Calculated properties

When Hf2Zr6ON [Fm-3m] is calculated with LDA (remark: doubtful: it includes the strain energy of another functional's geometry), the mixing energy relative to HfZr<sub>3</sub>O and HfZr<sub>3</sub>N in the Pm-3m structure is -12.06 meV/atom.